Crystal & System & Functional & Remark & Relative energy vs. surface F [eV] \\
\hline
subsurface interstitial F under the Al/Rh-terminated RhAl(110) surface & the most weakly bound atom of an adsorbed layer of 10.6 F atoms/nm² (8 per cell), with the others left on the surface, most stable site 2.15 to 4.3 Å deep & BEEF-vdW on rescaled rev-vdW-DF2 geometries & the same calculation in rev-vdW-DF2 missed its lab check on pure metals; the layer reconstructs the surface, and other reconstructions may be lower; metastable, as a structure with a displaced host atom lies over 1 eV lower; reference state: metastable, as a structure with another adatom moved lies lower & 4.01 \\
subsurface interstitial F under the Ru/Si-terminated CsCl-type RuSi(110) surface & F coverage 9.6 atoms/nm² (7 per cell), most weakly bound atom at its most stable subsurface site within 2.15 Å of the surface, the rest staying adsorbed & RPBE on rescaled rev-vdW-DF2 geometries & the same calculation in rev-vdW-DF2 missed its lab check on pure metals; a host atom moved far off its site; metastable, as a structure with a displaced host atom lies over 1 eV lower; reference state: metastable, as a structure with another adatom moved lies lower & 3.69 \\
interstitial fluorine just below the aluminum-terminated (100) surface of NiAl & F coverage 10.6 atoms/nm² (7 per cell), most weakly bound atom at its most stable subsurface site within 2.15 Å of the surface, the rest staying adsorbed & rev-vdW-DF2 & this method missed its lab check on pure metals; reference state: metastable, as a structure with a displaced host atom lies lower & 1.82 \\